Relaxed structures from a DFT study of these cases:
- HfCl4 adsorbed on a full inhibitor layer of butyltrihydroxysilane (bound by Si(nBu)(OH)3 → SiC4H11O3* + ½ H2; 5.1 per nm²) on bare Ru(0001)
- the reaction HfCl4 → HfCl3* + Cl* at a full inhibitor layer of butyltrihydroxysilane (bound by Si(nBu)(OH)3 → SiC4H11O3* + ½ H2; 5.1 per nm²) on bare Ru(0001)
- the reaction [C4H11O3Si]H* + HfCl4 → [C4H11O3Si]HfCl3* + HCl at a full inhibitor layer of butyltrihydroxysilane (bound by Si(nBu)(OH)3 → SiC4H11O3* + ½ H2; 5.1 per nm²) on bare Ru(0001)
- HfCl4 adsorbed on a full inhibitor layer of butyltrihydroxysilane (bound by Si(nBu)(OH)3 → SiC4H11O3* + ½ H2; 5.1 per nm²), less one molecule per cell, on bare Ru(0001)
- the reaction HfCl4 → HfCl3* + Cl* at a full inhibitor layer of butyltrihydroxysilane (bound by Si(nBu)(OH)3 → SiC4H11O3* + ½ H2; 5.1 per nm²), less one molecule per cell, on bare Ru(0001)
- the reaction HfCl4 → HfCl4* (between the inhibitors) at a full inhibitor layer of butyltrihydroxysilane (bound by Si(nBu)(OH)3 → SiC4H11O3* + ½ H2; 5.1 per nm²), less one molecule per cell, on bare Ru(0001)
- the reaction [C4H11O3Si]* + HfCl4 → Cl* + [C4H11O3Si]HfCl3* at a full inhibitor layer of butyltrihydroxysilane (bound by Si(nBu)(OH)3 → SiC4H11O3* + ½ H2; 5.1 per nm²), less one molecule per cell, on bare Ru(0001)

They can include metastable forms and reference structures, such as a clean host or a free molecule. Learned potentials proposed many of the starting structures, and made any amorphous part.

A slab (C28Cl4H77HfO21Ru100Si7), relaxed in r2SCAN+rVV10 with the first 50 atoms held:
238
Lattice="13.485 0 0 -6.7425 11.6784 0 0 0 32.5" pbc="T T F"
Ru 0 1.557 6
Ru 2.697 1.557 6
Ru 5.394 1.557 6
Ru 8.091 1.557 6
Ru 10.788 1.557 6
Ru -1.349 3.893 6
Ru 1.348 3.893 6
Ru 4.045 3.893 6
Ru 6.742 3.893 6
Ru 9.439 3.893 6
Ru -2.697 6.229 6
Ru 0 6.229 6
Ru 2.697 6.229 6
Ru 5.394 6.229 6
Ru 8.091 6.229 6
Ru -4.046 8.564 6
Ru -1.349 8.564 6
Ru 1.348 8.564 6
Ru 4.045 8.564 6
Ru 6.742 8.564 6
Ru -5.394 10.9 6
Ru -2.697 10.9 6
Ru 0 10.9 6
Ru 2.697 10.9 6
Ru 5.394 10.9 6
Ru 1.348 0.779 8.126
Ru 4.045 0.779 8.126
Ru 6.742 0.779 8.126
Ru 9.439 0.779 8.126
Ru 12.136 0.779 8.126
Ru 0 3.114 8.126
Ru 2.697 3.114 8.126
Ru 5.394 3.114 8.126
Ru 8.091 3.114 8.126
Ru 10.788 3.114 8.126
Ru -1.349 5.45 8.126
Ru 1.348 5.45 8.126
Ru 4.045 5.45 8.126
Ru 6.742 5.45 8.126
Ru 9.439 5.45 8.126
Ru -2.697 7.786 8.126
Ru 0 7.786 8.126
Ru 2.697 7.786 8.126
Ru 5.394 7.786 8.126
Ru 8.091 7.786 8.126
Ru -4.046 10.121 8.126
Ru -1.349 10.121 8.126
Ru 1.348 10.121 8.126
Ru 4.045 10.121 8.126
Ru 6.742 10.121 8.126
Ru 2.684 1.559 10.24
Ru 5.393 1.556 10.248
Ru 4.046 3.895 10.241
Ru 0.005 6.227 10.25
Ru -1.35 8.561 10.249
Ru 0.003 1.55 10.254
Ru 8.094 1.563 10.264
Ru 10.791 1.563 10.25
Ru -1.342 3.889 10.26
Ru 1.346 3.885 10.258
Ru 6.747 3.889 10.256
Ru 9.445 3.893 10.266
Ru -2.691 6.225 10.26
Ru 2.701 6.222 10.259
Ru 5.387 6.229 10.257
Ru 8.096 6.238 10.266
Ru -4.043 8.565 10.275
Ru 1.348 8.571 10.252
Ru 4.049 8.564 10.265
Ru 6.744 8.565 10.266
Ru -5.382 10.894 10.263
Ru -2.7 10.895 10.261
Ru 0.008 10.906 10.257
Ru 2.699 10.898 10.263
Ru 5.392 10.9 10.257
Ru 0.01 7.785 12.248
Ru 1.335 0.792 12.273
Ru 4.005 0.792 12.272
Ru 6.738 0.802 12.279
Ru 9.457 0.788 12.296
Ru 12.161 0.784 12.257
Ru 0.02 3.067 12.332
Ru 2.676 3.085 12.256
Ru 5.378 3.104 12.283
Ru 8.096 3.127 12.31
Ru 10.805 3.101 12.308
Ru 1.357 5.438 12.295
Ru 4.035 5.415 12.302
Ru 6.738 5.444 12.27
Ru -1.317 5.46 12.292
Ru 9.447 5.468 12.29
Ru -2.663 7.763 12.312
Ru 2.676 7.775 12.29
Ru 5.401 7.769 12.31
Ru 8.093 7.811 12.315
Ru -4.011 10.127 12.339
Ru -1.318 10.101 12.278
Ru 1.342 10.133 12.319
Ru 4.042 10.118 12.303
Ru 6.735 10.163 12.311
O 3.929 0.765 14.446
O 3.955 5.186 14.437
O 6.678 5.481 14.405
O 9.558 0.773 14.521
O 6.643 0.903 14.472
O 5.244 3.043 14.481
O 10.786 3.049 14.463
O -1.272 5.485 14.527
O 9.398 5.608 14.506
O -2.549 7.639 14.516
O 5.53 7.603 14.493
O 2.744 7.693 14.482
O -1.158 9.96 14.457
O 3.976 10.045 14.45
O 6.46 10.186 14.513
O 1.288 10.377 14.494
O 8.212 3.362 14.59
O 1.4 5.481 14.592
H 6.104 6.402 14.562
O 8.084 8.142 14.615
H -4.754 8.935 14.64
O -3.726 10.042 14.56
H 5.462 10.381 14.559
H 7.107 0.043 14.688
H 10.246 1.447 14.734
H 9.19 3.14 14.653
O -0.102 3.183 14.671
H 4.673 3.878 14.66
H -1.818 6.341 14.689
H 9.702 6.538 14.687
H 3.444 8.374 14.652
H -0.177 9.894 14.668
H -3.192 11.526 14.658
H 0.693 3.729 14.81
H 0.529 5.889 14.76
Si 5.248 1.519 15.076
Si -1.53 3.938 15.103
Si 8.019 4.921 15.102
Si 2.864 6.15 15.08
Si 6.59 8.648 15.116
Si -2.459 9.152 15.084
Si 2.726 10.871 15.056
H 2.412 1.702 16.078
C 5.144 1.515 16.92
C -1.749 4.064 16.943
C 7.965 5.144 16.943
C 2.886 6.263 16.933
C -2.309 9.22 16.944
C 2.759 10.726 16.913
H 4.027 3.369 16.98
C 6.421 8.757 16.965
H -2.429 4.903 17.144
H 5.849 5.603 17.074
H 8.36 6.15 17.142
H 2.92 9.654 17.107
H 0.604 10.838 17.06
C 2.59 1.783 17.155
H 10.187 2.581 17.228
H 0.744 6.02 17.159
H 3.667 6.972 17.236
H 1.272 7.688 17.214
H 5.343 8.745 17.178
H -1.246 9.193 17.219
H -2.667 10.214 17.247
H 6.626 10.899 17.159
H 5.051 0.489 17.295
H 6.094 1.889 17.317
H 11.805 1.93 17.331
H 3.19 5.295 17.344
H 3.636 11.234 17.334
C 3.971 2.369 17.428
H 1.51 3.644 17.387
H -0.794 4.344 17.404
H 8.681 4.458 17.413
H 6.819 7.846 17.427
H -4.082 8.04 17.353
H -5.365 10.034 17.41
H 2.546 0.759 17.549
H 6.247 3.961 17.504
C 1.54 6.673 17.541
H 8.173 0.594 17.626
H 0.505 2.208 17.572
C 11.193 2.799 17.611
C 6.591 4.994 17.605
H -2.575 7.182 17.6
C 7.043 9.994 17.619
C 1.483 11.176 17.624
C -3.063 8.155 17.743
C 1.491 2.624 17.785
H 4.075 2.52 18.506
H 1.608 2.691 18.871
H 1.402 9.557 19.024
C 11.149 2.91 19.13
C 6.612 5.378 19.081
C 1.522 6.602 19.063
C 6.811 10.036 19.125
C 1.368 10.652 19.051
H 6.861 6.442 19.164
C -3.136 8.479 19.232
H -0.797 10.768 19.206
H -0.599 6.215 19.273
H -0.169 7.922 19.34
H 5.733 9.965 19.317
H 0.167 0.51 19.366
H 10.563 3.797 19.404
H 1.834 5.597 19.373
H 4.481 5.683 19.359
H -3.754 9.375 19.365
H 11.123 0.779 19.523
H 9.525 1.524 19.474
H -1.32 3.09 19.5
H 2.274 7.291 19.467
H 7.426 4.838 19.577
C 0.152 6.921 19.64
H -2.138 8.748 19.591
H 7.258 9.143 19.581
H 2.244 10.966 19.628
H -5.037 11.372 19.613
H 8.801 7.046 19.726
C 0.092 11.115 19.74
H 6.789 0.529 19.762
C 10.559 1.676 19.794
H 5.03 4.059 19.76
C 5.301 5.117 19.807
C -6.113 11.289 19.781
H -3.049 6.452 19.99
C -3.689 7.335 20.067
H 0.145 6.882 20.731
H 0.027 10.744 20.767
H 10.561 1.757 20.882
H 5.365 5.403 20.86
H -6.282 11.294 20.86
Cl 3.934 1.244 20.951
H -3.763 7.602 21.123
Cl 7.431 2.717 21.602
Hf 5.494 1.872 22.532
Cl 6.01 0.05 23.842
Cl 4.56 3.504 23.86

A slab (C28H77O21Ru100Si7), relaxed in r2SCAN+rVV10 with the first 50 atoms held:
233
Lattice="13.485 0 0 -6.7425 11.6784 0 0 0 30" pbc="T T F"
Ru 0 1.557 6
Ru 2.697 1.557 6
Ru 5.394 1.557 6
Ru 8.091 1.557 6
Ru 10.788 1.557 6
Ru -1.349 3.893 6
Ru 1.348 3.893 6
Ru 4.045 3.893 6
Ru 6.742 3.893 6
Ru 9.439 3.893 6
Ru -2.697 6.229 6
Ru 0 6.229 6
Ru 2.697 6.229 6
Ru 5.394 6.229 6
Ru 8.091 6.229 6
Ru -4.046 8.564 6
Ru -1.349 8.564 6
Ru 1.348 8.564 6
Ru 4.045 8.564 6
Ru 6.742 8.564 6
Ru -5.394 10.9 6
Ru -2.697 10.9 6
Ru 0 10.9 6
Ru 2.697 10.9 6
Ru 5.394 10.9 6
Ru 1.348 0.779 8.126
Ru 4.045 0.779 8.126
Ru 6.742 0.779 8.126
Ru 9.439 0.779 8.126
Ru 12.136 0.779 8.126
Ru 0 3.114 8.126
Ru 2.697 3.114 8.126
Ru 5.394 3.114 8.126
Ru 8.091 3.114 8.126
Ru 10.788 3.114 8.126
Ru -1.349 5.45 8.126
Ru 1.348 5.45 8.126
Ru 4.045 5.45 8.126
Ru 6.742 5.45 8.126
Ru 9.439 5.45 8.126
Ru -2.697 7.786 8.126
Ru 0 7.786 8.126
Ru 2.697 7.786 8.126
Ru 5.394 7.786 8.126
Ru 8.091 7.786 8.126
Ru -4.046 10.121 8.126
Ru -1.349 10.121 8.126
Ru 1.348 10.121 8.126
Ru 4.045 10.121 8.126
Ru 6.742 10.121 8.126
Ru 2.684 1.559 10.239
Ru 5.393 1.557 10.249
Ru 4.046 3.894 10.241
Ru 0.005 6.227 10.25
Ru -1.35 8.561 10.249
Ru 0.002 1.551 10.254
Ru 8.094 1.563 10.265
Ru 10.79 1.562 10.251
Ru -1.342 3.889 10.26
Ru 1.346 3.885 10.258
Ru 6.746 3.888 10.256
Ru 9.444 3.893 10.267
Ru -2.691 6.225 10.259
Ru 2.7 6.223 10.26
Ru 5.387 6.229 10.257
Ru 8.095 6.238 10.265
Ru -4.043 8.565 10.276
Ru 1.348 8.572 10.253
Ru 4.049 8.564 10.268
Ru 6.743 8.566 10.268
Ru -5.383 10.893 10.263
Ru -2.7 10.894 10.261
Ru 0.008 10.906 10.259
Ru 2.698 10.898 10.265
Ru 5.392 10.9 10.259
Ru 0.01 7.786 12.248
Ru 1.333 0.792 12.272
Ru 4.004 0.791 12.269
Ru 6.737 0.802 12.281
Ru 9.455 0.789 12.297
Ru 12.161 0.784 12.258
Ru 0.022 3.066 12.332
Ru 2.677 3.085 12.255
Ru 5.377 3.104 12.286
Ru 8.095 3.127 12.31
Ru 10.805 3.1 12.309
Ru 1.356 5.438 12.295
Ru 4.035 5.415 12.301
Ru 6.738 5.443 12.27
Ru -1.318 5.46 12.291
Ru 9.447 5.467 12.289
Ru -2.663 7.764 12.313
Ru 2.675 7.775 12.29
Ru 5.401 7.768 12.312
Ru 8.091 7.809 12.315
Ru -4.013 10.126 12.338
Ru -1.32 10.101 12.279
Ru 1.341 10.133 12.322
Ru 4.041 10.119 12.307
Ru 6.734 10.163 12.312
O 3.919 0.764 14.437
O 3.959 5.186 14.432
O 6.681 5.475 14.411
O 9.555 0.775 14.518
O 6.629 0.911 14.477
O 5.23 3.043 14.498
O 10.791 3.046 14.467
O -1.268 5.483 14.524
O 9.403 5.61 14.5
O -2.551 7.64 14.514
O 5.526 7.599 14.486
O 2.742 7.691 14.484
O -1.162 9.96 14.459
O 3.968 10.046 14.456
O 6.456 10.182 14.517
O 1.283 10.377 14.497
O 8.217 3.362 14.588
O 1.404 5.48 14.597
H 6.109 6.388 14.566
O 8.08 8.142 14.618
H -4.76 8.937 14.64
O -3.733 10.042 14.553
H 5.459 10.38 14.562
H 7.091 0.054 14.698
H 10.243 1.448 14.732
H 9.193 3.138 14.652
O -0.096 3.183 14.676
H 4.661 3.883 14.669
H -1.814 6.333 14.692
H -3.774 6.54 14.683
H 3.437 8.379 14.654
H -0.18 9.899 14.671
H -3.207 11.527 14.652
H 0.696 3.735 14.81
H 0.536 5.894 14.765
Si 5.229 1.519 15.083
Si -1.524 3.936 15.105
Si 8.029 4.92 15.102
Si 2.87 6.149 15.08
Si 6.583 8.642 15.114
Si -2.466 9.155 15.081
Si 2.719 10.876 15.059
H 2.488 2.017 15.975
C 5.123 1.422 16.926
C -1.741 4.087 16.943
C 7.988 5.131 16.942
C 2.9 6.257 16.931
C -2.337 9.233 16.942
C 2.753 10.756 16.919
C 6.402 8.748 16.963
C 2.576 1.845 17.053
H -2.41 4.939 17.125
H 5.851 5.454 17.107
H 8.316 6.158 17.149
H 2.875 9.684 17.134
H 0.603 10.941 17.085
H 6.607 10.89 17.138
H 5.025 0.364 17.195
H 2.414 0.768 17.191
H 10.181 2.624 17.249
H 0.759 6.044 17.171
H 3.698 6.947 17.235
H 1.305 7.707 17.175
H 5.323 8.742 17.168
H -1.278 9.246 17.235
H -2.735 10.214 17.235
H 3.182 5.28 17.338
H -4.083 8.012 17.337
H 3.65 11.24 17.326
H 6.079 1.739 17.354
H 11.791 1.963 17.401
H 0.499 2.31 17.449
H 4.13 3.292 17.362
H -0.784 4.366 17.399
H 8.753 4.488 17.395
H 6.794 7.838 17.434
H -5.385 10.028 17.408
C 3.968 2.223 17.546
H 6.358 3.824 17.475
C 1.562 6.7 17.532
H 8.223 0.689 17.594
C 11.183 2.846 17.641
H 1.581 3.698 17.569
C 6.635 4.874 17.61
H -2.559 7.19 17.599
C 7.021 9.991 17.61
C 1.499 11.27 17.629
C -3.069 8.151 17.735
C 1.49 2.627 17.775
H 3.996 2.1 18.635
H 1.552 2.495 18.859
C 6.643 5.208 19.099
C 1.544 6.681 19.056
H 1.361 9.701 19.077
C 6.782 10.054 19.115
C 1.386 10.797 19.074
C 11.115 3.014 19.154
H 6.827 6.282 19.215
C -3.162 8.478 19.222
H 0.073 0.531 19.31
H -0.577 6.309 19.286
H -0.145 8.016 19.264
H -3.791 9.367 19.345
H 5.705 9.967 19.304
H -0.761 11.04 19.276
H 10.554 3.929 19.383
H 4.494 5.339 19.364
H 1.845 5.685 19.401
H 2.301 7.378 19.435
H 9.44 1.697 19.524
H -1.355 3.177 19.536
H 11.01 0.902 19.628
H 7.492 4.702 19.574
C 0.174 7.032 19.616
H -2.17 8.759 19.59
H 7.244 9.181 19.591
H 2.293 11.077 19.62
H -5.102 11.451 19.562
H 8.783 7.031 19.703
C -6.175 11.336 19.742
H 6.913 0.759 19.811
H 5.172 3.762 19.766
C 5.353 4.838 19.816
C 0.157 11.344 19.787
C 10.473 1.827 19.855
H -3.063 6.454 19.984
C -3.713 7.33 20.054
H 0.166 7.05 20.707
H 0.097 10.99 20.818
H -6.337 11.358 20.821
H 10.464 1.95 20.939
H 5.387 5.122 20.87
H -3.799 7.598 21.108

A slab (C28H77O21Ru100Si7), relaxed in r2SCAN+rVV10 with the first 50 atoms held:
233
Lattice="13.485 0 0 -6.7425 11.6784 0 0 0 30" pbc="T T F"
Ru 0 1.557 6
Ru 2.697 1.557 6
Ru 5.394 1.557 6
Ru 8.091 1.557 6
Ru 10.788 1.557 6
Ru -1.349 3.893 6
Ru 1.348 3.893 6
Ru 4.045 3.893 6
Ru 6.742 3.893 6
Ru 9.439 3.893 6
Ru -2.697 6.229 6
Ru 0 6.229 6
Ru 2.697 6.229 6
Ru 5.394 6.229 6
Ru 8.091 6.229 6
Ru -4.046 8.564 6
Ru -1.349 8.564 6
Ru 1.348 8.564 6
Ru 4.045 8.564 6
Ru 6.742 8.564 6
Ru -5.394 10.9 6
Ru -2.697 10.9 6
Ru 0 10.9 6
Ru 2.697 10.9 6
Ru 5.394 10.9 6
Ru 1.348 0.779 8.126
Ru 4.045 0.779 8.126
Ru 6.742 0.779 8.126
Ru 9.439 0.779 8.126
Ru 12.136 0.779 8.126
Ru 0 3.114 8.126
Ru 2.697 3.114 8.126
Ru 5.394 3.114 8.126
Ru 8.091 3.114 8.126
Ru 10.788 3.114 8.126
Ru -1.349 5.45 8.126
Ru 1.348 5.45 8.126
Ru 4.045 5.45 8.126
Ru 6.742 5.45 8.126
Ru 9.439 5.45 8.126
Ru -2.697 7.786 8.126
Ru 0 7.786 8.126
Ru 2.697 7.786 8.126
Ru 5.394 7.786 8.126
Ru 8.091 7.786 8.126
Ru -4.046 10.121 8.126
Ru -1.349 10.121 8.126
Ru 1.348 10.121 8.126
Ru 4.045 10.121 8.126
Ru 6.742 10.121 8.126
Ru 2.691 1.553 10.235
Ru 10.789 1.561 10.247
Ru 4.043 3.892 10.231
Ru 5.396 6.232 10.233
Ru 0.005 1.554 10.253
Ru 5.393 1.559 10.26
Ru 8.084 1.561 10.265
Ru -1.343 3.893 10.265
Ru 1.35 3.879 10.26
Ru 6.743 3.891 10.26
Ru 9.442 3.896 10.267
Ru -2.692 6.218 10.261
Ru -0.003 6.22 10.268
Ru 2.697 6.232 10.252
Ru 8.092 6.236 10.262
Ru -4.046 8.566 10.263
Ru -1.334 8.566 10.269
Ru 1.354 8.56 10.266
Ru 4.05 8.57 10.261
Ru 6.749 8.568 10.257
Ru -5.385 10.902 10.254
Ru -2.688 10.894 10.266
Ru 0.001 10.905 10.263
Ru 2.703 10.899 10.257
Ru 5.395 10.901 10.257
Ru 4.025 5.427 12.239
Ru 1.339 0.799 12.271
Ru 4.018 0.78 12.296
Ru 6.725 0.792 12.31
Ru 9.434 0.786 12.285
Ru 12.166 0.783 12.258
Ru 0.024 3.071 12.338
Ru 2.689 3.102 12.262
Ru 5.344 3.133 12.292
Ru 8.095 3.123 12.299
Ru 10.8 3.093 12.299
Ru -1.352 5.44 12.316
Ru 1.387 5.408 12.292
Ru 6.71 5.445 12.285
Ru 9.426 5.469 12.305
Ru -2.678 7.773 12.275
Ru 0.031 7.755 12.317
Ru 2.727 7.772 12.3
Ru 5.395 7.765 12.289
Ru 8.079 7.807 12.302
Ru -4.025 10.137 12.314
Ru -1.314 10.118 12.311
Ru 1.358 10.118 12.281
Ru 4.051 10.143 12.306
Ru 6.749 10.165 12.306
O 10.771 3.021 14.444
O 5.13 3.267 14.432
O -2.604 7.725 14.423
O 2.911 7.691 14.399
O -1.152 10.043 14.416
O 1.353 10.165 14.433
O 4.047 10.282 14.426
O 4.06 0.788 14.531
O 9.361 0.792 14.525
H 5.854 4.481 14.548
H 2.586 4.883 14.516
O 6.558 5.249 14.468
O -1.425 5.468 14.483
O 5.384 7.734 14.506
O 8.032 7.953 14.454
O -3.829 9.938 14.535
O 6.541 10.133 14.518
O 6.603 1.022 14.641
H 9.354 3.137 14.596
O -0.105 3.183 14.633
O 8.31 3.245 14.576
O 9.175 5.688 14.591
H 8.895 6.66 14.638
O 0.239 7.393 14.644
H -4.519 9.204 14.592
H 0.351 10.194 14.648
H 5.555 10.382 14.58
H 10.105 1.412 14.714
O 1.709 5.279 14.69
H -0.391 6.6 14.674
H -2.219 6.835 14.675
H 4.38 7.846 14.664
H 3.135 0.885 14.788
H 7.42 1.549 14.756
H 0.653 3.782 14.779
Si -2.385 9.251 15.042
Si 2.7 10.88 15.049
Si 5.221 1.821 15.114
Si -1.537 3.954 15.062
Si 7.953 4.747 15.149
Si 1.742 6.918 15.145
Si 6.676 8.568 15.074
C -1.738 3.976 16.918
H 5.614 4.518 16.907
C 6.864 8.72 16.921
C -2.399 9.147 16.898
C 2.648 10.79 16.901
C 4.981 2.011 16.951
H 10.13 2.538 17.024
H 4.342 2.899 17.039
C 7.765 4.752 17.001
C 1.983 6.952 16.987
H -3.924 7.603 17.002
H 7.694 9.435 17.033
H 5.225 10.098 17.016
H 0.521 10.381 17.047
H 3.058 9.807 17.148
H 3.444 0.508 17.189
H -2.334 4.863 17.17
H 2.692 6.139 17.197
H 6.114 6.144 17.205
H -2.974 10.01 17.245
H 2.508 7.87 17.267
H -1.384 9.297 17.28
H 3.36 11.508 17.323
H 11.707 1.854 17.361
H 5.928 2.291 17.429
H 8.037 3.757 17.379
H -0.762 4.13 17.394
H 8.496 5.438 17.442
H 0.06 6.039 17.422
H -2.311 7.042 17.388
H 7.208 7.792 17.384
C 11.083 2.741 17.531
C 6.344 5.108 17.466
C -3 7.885 17.521
H 7.71 0.303 17.589
H 4.841 8.504 17.63
C 5.623 9.276 17.617
C 1.292 10.933 17.598
C 4.328 0.872 17.728
H 5.014 0.023 17.79
C 0.739 6.779 17.86
H 0.173 7.719 17.878
H 3.99 4.494 18.838
H 3.221 2.15 19.048
C 10.822 2.907 19.025
C 6.114 4.897 18.957
C -3.291 8.087 19.005
H 1.607 9.349 19.004
C 5.85 9.789 19.037
C 1.354 10.416 19.034
H 6.595 10.594 19.003
C 3.899 1.292 19.13
H 4.379 6.191 19.088
H -4.02 8.901 19.106
H 9.154 1.536 19.157
H 10.217 3.809 19.172
H 6.382 3.866 19.222
H 1.604 5.395 19.248
C 1.078 6.356 19.285
H 8.741 6.504 19.279
H -0.771 10.109 19.33
C 4.672 5.173 19.356
H 4.921 10.243 19.398
H -4.411 11.495 19.372
H 10.714 0.806 19.54
H -1.711 3.089 19.538
H 6.789 5.541 19.53
H -2.379 8.444 19.497
C 10.116 1.715 19.647
H -3.087 6.025 19.632
H 2.182 10.905 19.554
H 4.774 1.653 19.683
C -3.802 6.845 19.714
H 1.791 7.07 19.714
H 7.239 8.255 19.702
H -0.862 5.525 19.761
C 0.066 10.615 19.817
C 3.217 0.174 19.905
H -0.19 11.676 19.889
C 6.3 8.715 20.017
H -2.857 10.999 20.037
H 5.552 7.921 20.096
C -0.147 6.239 20.179
H -0.657 7.2 20.272
H 4.511 5.049 20.429
H 9.924 1.864 20.712
H -3.979 7.03 20.775
H 0.147 10.222 20.833
H 2.898 0.505 20.895
H 6.456 9.127 21.016
H 0.114 5.9 21.183
